DFT results

crystal  case  functional  remark  ΔE vs. Pca2_1 [meV per formula unit]
Er-doped antipolar orthorhombic Pbca Hf$_{0.5}$Zr$_{0.5}$O$_2$ with 18.8% Er on the cation sites and 4.69% charge-compensating O vacancies on the O sites  zero pressure, one Hf$_{13}$Zr$_{13}$Er$_6$O$_{61}$ SQS  DFT (PBEsol)  not checked against measurements; the polar phase is strongly distorted; a more distorted form of the stress-free polar phase is lower; the antipolar phase is strongly distorted; a more distorted form of the stress-free antipolar phase is lower  -18.0
Gd/Ga co-doped ZrO$_2$ (6.25/6.25 cat.%, antipolar o-phase, Pbca) with 3.12% of its O sites vacant for charge balance  zero pressure, one Zr$_{28}$Gd$_2$Ga$_2$O$_{62}$ SQS  HSE06 on r2SCAN+rVV10 geometries  not checked against measurements  8.8
tetragonal (P42/nmc) ZrO$_2$ with Ge on 6.25% of the cation sites, the dopants occupying adjacent cation planes in turn, normal to the c axis of the polar phase  Zr$_{30}$Ge$_2$O$_{64}$ supercell, zero stress  r2SCAN meta-GGA  the same calculation in r2SCAN+rVV10 missed its lab check  -21.5
O-deficient, Sm-doped monoclinic Hf$_{0.5}$Zr$_{0.5}$O$_2$ (P21/c), 6.25% of cation sites holding Sm and 1.56% of O sites empty for charge neutrality  zero pressure, one Hf$_{15}$Zr$_{15}$Sm$_2$O$_{63}$ SQS  DFT-LDA  not checked against measurements  -26.2
Gd,Sc-codoped t-Hf$_{0.5}$Zr$_{0.5}$O$_2$ (P42/nmc) with 3.12% Gd and 3.12% Sc on the cation sublattice and 1.56% of O sites vacant for charge compensation  zero pressure, one Hf$_{15}$Zr$_{15}$GdScO$_{63}$ SQS  HSE06 on r2SCAN+rVV10 geometries  the same calculation in r2SCAN+rVV10 missed its lab check  23.4
Sc/Ta co-doped tetragonal HfO$_2$ (P42/nmc) with 3.12% Sc and 3.12% Ta on the cation sites  zero pressure, one Hf$_{30}$ScTaO$_{64}$ SQS  HSE06 on r2SCAN+rVV10 geometries  the same calculation in r2SCAN+rVV10 missed its lab check  73.8
P21/c polymorph of HfO$_2$ with an overall cation-site La occupancy of 6.25%, a compensating O-site vacancy fraction of 1.56% and the dopants ordered to fill contiguous cation planes one at a time, perpendicular to the polar polymorph's c axis  Hf$_{30}$La$_2$O$_{63}$ supercell, zero stress  HSE06 on r2SCAN+rVV10 geometries  not checked against measurements  -41.0
tetragonal (P42/nmc) HfO$_2$:Y,F with Y at a cation-site fraction of 12.5% and F at an anion-site fraction of 6.25%  zero pressure, one Hf$_{28}$Y$_4$O$_{60}$F$_4$ SQS  HSE06 on r2SCAN+rVV10 geometries  the same calculation in r2SCAN+rVV10 missed its lab check; the tetragonal cell is distorted, and is tetragonal only on average  32.4
non-polar orthorhombic (Pbcn) HfO2 with Si on 3.12% of the cation sites and uncompensated vacancies on 1.56% of the O sites  stress-free, one quasi-random Hf31SiO63 cell  DFT (PBEsol)  not checked against measurements  69.6
Y,Ga-codoped t-Hf$_{0.5}$Zr$_{0.5}$O$_2$ (P42/nmc) with 6.25% Y and 6.25% Ga on the cation sublattice and 3.12% of O sites vacant for charge compensation  zero pressure, one Hf$_{14}$Zr$_{14}$Y$_2$Ga$_2$O$_{62}$ SQS  HSE06 on r2SCAN+rVV10 geometries  the same calculation in r2SCAN+rVV10 missed its lab check  -18.7
non-polar orthorhombic HfO$_2$ (space group Pbcn) co-doped with 3.12 cat.% In and 3.12 cat.% Nb  zero pressure, one Hf$_{30}$InNbO$_{64}$ SQS  DFT-LDA  not checked against measurements  113.2
antipolar HfO$_2$ (orthorhombic, Pbca, No. 61) with site occupancies of 3.12% Ta (cation) and 1.56% N (anion)  zero pressure, one Hf$_{31}$TaO$_{63}$N SQS  r2SCAN+rVV10  not checked against measurements  -18.5
layer-doped t-ZrO$_2$ (P42/nmc, La cation fraction 6.25%, adjacent cation planes parallel to the polar phase's ac plane filled in succession, charge compensated by vacancies on 1.56% of the O sublattice)  Zr$_{30}$La$_2$O$_{63}$ supercell, zero stress  HSE06 on r2SCAN+rVV10 geometries  the same calculation in r2SCAN+rVV10 missed its lab check  11.5
monoclinic HfO$_2$, space group P21/c, with In on 12.5% and Nb on 12.5% of cation sites  zero pressure, one Hf$_{24}$In$_4$Nb$_4$O$_{64}$ SQS  DFT-LDA  not checked against measurements  -35.3
gallium and scandium co-doped monoclinic Hf$_{0.5}$Zr$_{0.5}$O$_2$ (P21/c) on 3.12% and 3.12% of cation sites respectively, with 1.56% of O sites vacant for charge compensation  zero pressure, one Hf$_{15}$Zr$_{15}$GaScO$_{63}$ SQS  r2SCAN+rVV10  not checked against measurements  -38.0
gadolinium and silicon co-doped monoclinic ZrO$_2$ (P21/c) on 12.5% and 6.25% of cation sites respectively, with 3.12% of O sites vacant for charge compensation  zero pressure, one Zr$_{26}$Gd$_4$Si$_2$O$_{62}$ SQS  DFT (PBEsol)  not checked against measurements; the polar phase is strongly distorted  -6.2
Y/Ti co-doped ZrO$_2$ (6.25/3.12 cat.%, antipolar o-phase, Pbca) with 1.56% of its O sites vacant for charge balance  zero pressure, one Zr$_{29}$Y$_2$TiO$_{63}$ SQS  DFT (PBEsol)  not checked against measurements  -7.7
tetragonal (P42/nmc) ZrO$_2$ with Ce on 12.5% of the cation sites, the dopants occupying adjacent cation planes in turn, normal to the c axis of the polar phase  Zr$_{28}$Ce$_4$O$_{64}$ supercell, zero stress  r2SCAN meta-GGA  the same calculation in r2SCAN+rVV10 missed its lab check  6.5
antipolar orthorhombic (Pbca) Hf0.5Zr0.5O2 with Mg on 9.38% of the cation sites and compensating vacancies on 4.69% of the O sites  stress-free, one quasi-random Zr15Hf14Mg3O61 cell  r2SCAN+rVV10  not checked against measurements  -14.6
antipolar orthorhombic (Pbca) ZrO2 with Lu on 12.5% of the cation sites and compensating vacancies on 3.12% of the O sites  stress-free, one quasi-random Zr28Lu4O62 cell  r2SCAN meta-GGA  not checked against measurements  -8.9
antipolar Pbca-ZrO$_2$ with 12.5% of the host cations replaced by gadolinium and 12.5% by tantalum  zero pressure, one Zr$_{24}$Gd$_4$Ta$_4$O$_{64}$ SQS  DFT-LDA  not checked against measurements  -11.1
antipolar orthorhombic (Pbca) HfO2 with Be on 3.12% of the cation sites and compensating vacancies on 1.56% of the O sites  stress-free, one quasi-random Hf31BeO63 cell  HSE06 on r2SCAN+rVV10 geometries  not checked against measurements  -4.3
monoclinic (P21/c) Hf0.5Zr0.5O2 with V on 12.5% of the cation sites and N on 6.25% of the anion sites  stress-free, one quasi-random Hf14Zr14V4O60N4 cell  r2SCAN meta-GGA  not checked against measurements  -37.7
yttrium and cerium co-doped monoclinic Hf$_{0.5}$Zr$_{0.5}$O$_2$ (P21/c) on 12.5% and 6.25% of cation sites respectively, with 3.12% of O sites vacant for charge compensation  zero pressure, one Hf$_{13}$Zr$_{13}$Y$_4$Ce$_2$O$_{62}$ SQS  r2SCAN+rVV10  not checked against measurements; the polar phase is strongly distorted; a more distorted form of the stress-free polar phase is lower; the monoclinic phase is strongly distorted  0.2
monoclinic (P21/c) ZrO2 with Sr on 3.12% of the cation sites and compensating vacancies on 1.56% of the O sites  stress-free, one quasi-random Zr31SrO63 cell  HSE06 on r2SCAN+rVV10 geometries  not checked against measurements  -50.2
Al,Sc-codoped t-ZrO$_2$ (P42/nmc) with 6.25% Al and 6.25% Sc on the cation sublattice and 3.12% of O sites vacant for charge compensation  zero pressure, one Zr$_{28}$Al$_2$Sc$_2$O$_{62}$ SQS  HSE06 on r2SCAN+rVV10 geometries  the same calculation in r2SCAN+rVV10 missed its lab check; a more distorted form of the stress-free polar phase is lower; the tetragonal cell is distorted, and is tetragonal only on average  -38.6
Y,Ge-codoped t-HfO$_2$ (P42/nmc) with 12.5% Y and 6.25% Ge on the cation sublattice and 3.12% of O sites vacant for charge compensation  zero pressure, one Hf$_{26}$Y$_4$Ge$_2$O$_{62}$ SQS  DFT (PBEsol)  the same calculation in r2SCAN+rVV10 missed its lab check; the tetragonal cell is distorted, and is tetragonal only on average  -32.0
t-HfO$_2$:La (P42/nmc) with 18.8% La on the cation sublattice and 4.69% charge-compensating V_O on the O sublattice  zero pressure, one Hf$_{26}$La$_6$O$_{61}$ SQS  r2SCAN meta-GGA  the same calculation in r2SCAN+rVV10 missed its lab check; the polar phase is strongly distorted; the tetragonal cell is distorted, and is tetragonal only on average  -44.3
antipolar orthorhombic (Pbca) ZrO2 with Ge on 9.38% of the cation sites  stress-free, one quasi-random Zr29Ge3O64 cell  DFT (PBEsol)  not checked against measurements; the polar phase is strongly distorted  39.0
tetragonal (P42/nmc) Hf0.5Zr0.5O2 with In on 3.12% of the cation sites and Ta on 3.12% of the cation sites  stress-free, one quasi-random Hf15Zr15InTaO64 cell  HSE06 on r2SCAN+rVV10 geometries  the same calculation in r2SCAN+rVV10 missed its lab check  53.4
tetragonal (P42/nmc) Hf0.5Zr0.5O2 with S on 3.12% of the anion sites  zero pressure, one Hf$_{16}$Zr$_{16}$O$_{62}$S$_2$ SQS  r2SCAN meta-GGA  the same calculation in r2SCAN+rVV10 missed its lab check; the tetragonal cell is distorted, and is tetragonal only on average  46.3
tetragonal (P42/nmc) Hf0.5Zr0.5O2 with La on 6.25% of the cation sites, Sc on 6.25% of the cation sites and compensating vacancies on 3.12% of the O sites  stress-free, one quasi-random Hf14Zr14La2Sc2O62 cell  DFT (PBEsol)  the same calculation in r2SCAN+rVV10 missed its lab check; the polar phase is strongly distorted  -2.5